tetragonal intermetallic LiSc<sub>2</sub>Ga<sub>2</sub> (P4/mbm, No. 127), under biaxial strain of +2.4% in the (100) plane, other dimensions fixed / WC / theoretical band-gap energy: 0.0 eV
ordered In0.2Al0.2Ga0.6Sb (Pm), +1% strain applied along the [001] axis / DFT (PBEsol) / volume: 30 Å3/atom
monoclinic HfGeSiS<sub>6</sub> (P2, No. 3) / DFT (PBE) / volume: 33 Å3/atom
monoclinic Ge<sub>5</sub>SiN<sub>8</sub> (Pm, No. 6), under biaxial strain of -2% in the (100) plane / DFT (PBEsol) / volume: 12 Å3/atom
tetragonal AuBS<sub>2</sub> (I-42d, No. 122), lattice parameters set to AgBS<sub>2</sub> values / DFT (PBEsol) / average electron effective mass: 0.22 m0
tetragonal intermetallic TiTaRu<sub>2</sub> (P4/mmm, No. 123) / DFT (PBE) (remark: without LO-TO splitting) / highest phonon wavenumber at q = 0 (without LO–TO splitting): 264 cm-1
Be2YNbSi2 (P-3m1) / DFT (PBEsol) / mean density of states in a window of roughly ±0.2 eV centred on E<sub>F</sub>: 0.205 states/eV per atom
monoclinic Cr<sub>2</sub>VAs<sub>2</sub>I<sub>2</sub> (C2/m, No. 12), [001] axis strained uniaxially by +0.8% / MACE-MPA-0 (machine-learned potential) / volume: 24 Å3/atom